Random substitution of tantalum by tungsten in Ta2N in No. 164 (Ta-site fraction 18%, overall site fraction 12.1/100) was studied in DFT (PBEsol) (remark: a cell changed shape, which a film might not allow), where its typical W–W NN distance equals 2.90 Å, its typical shortest W–N distance for each W atom equals 2.15 Å, its typical shortest W–Ta distance for each W atom equals 2.82 Å, its typical N–N NN distance equals 2.91 Å, its typical shortest N–Ta distance for each N atom equals 2.15 Å and its typical Ta–Ta NN distance equals 2.87 Å.
Within DFT (PBEsol), anti-site disordering in Al5W in No. 182 (long-range atomic order 0.74, ordered limit 1, random limit 0) is found to have a typical W–W NN distance of 3.45 Å, a typical shortest W–Al distance for each W atom of 2.70 Å and a typical Al–Al NN distance of 2.72 Å.